Computed values

Calculations on the (0001) facet of sapphire (aluminum(III) oxide) (terminated by Al over 3 O, from the bulk band edges) with r2SCAN yield a valence band maximum below the vacuum level of 6.69 eV.
With HSE06, we obtain for a (201)-oriented melilite-type Dy2Be2GeO7 surface (terminated by 2 O over O, from the bulk band edges) (remark: 4f levels left out) a valence band maximum below the vacuum level of 7.58 eV.
Calculations on the (001) surface of Rb2LiLa(BO3)2 [P21/c] (ending in BO over Rb, from the bulk band edges) with r2SCAN yield a valence band maximum below the vacuum level of 4.71 eV.
With r2SCAN, we obtain for a (211)-oriented La3Bi5O12 surface [I-43m] (terminated by 2 La over Bi2O4, from the bulk band edges) a valence band maximum below the vacuum level of 5.43 eV.
With r2SCAN, we obtain for a (101)-oriented Si2BP surface [I-42d] (terminated by half a layer of Si over P, from the bulk band edges) a valence band maximum below the vacuum level of 5.18 eV.
Calculations on a (010)-oriented CsTaB2O6 surface [Pmn21] (terminated by O over Cs and Ta, from the bulk band edges) with r2SCAN yield a valence band maximum below the vacuum level of 5.87 eV.
Calculations on a (100)-oriented ScIn(AsO4)2 surface [I-4m2] (terminated by 2 O over ScInAs2O4, from the bulk band edges) with HSE06 yield a valence band maximum below the vacuum level of 9.31 eV.
Calculations on a (0001)-oriented rhombohedral barium bismuth oxide surface [R-3] (terminated by half a layer of Bi over BaO3, from the bulk band edges) with HSE06 yield a valence band maximum below the vacuum level of 3.94 eV.
Calculations on the (0001) surface of Ge2TeSe [R-3m] (ending in half a plane of Ge over Te, from the bulk band edges) with r2SCAN yield a valence band maximum below the vacuum level of 4.23 eV.
Calculations on a (10-1)-oriented tricalcium tungstate surface [P21/c] (terminated by O over O, O and Ca, from the bulk band edges) with r2SCAN yield a valence band maximum below the vacuum level of 6.52 eV.
With HSE06, we obtain for a (311)-oriented half-Heusler DyPtSb surface (terminated by half a layer of Dy over Pt, from the bulk band edges) (remark: 4f levels left out) a valence band maximum below the vacuum level of 3.54 eV.
Calculations on a (20-1)-oriented ScSe2 surface [C2/m] (terminated by Se over ScSe, from the bulk band edges) with HSE06 yield a valence band maximum below the vacuum level of 5.68 eV.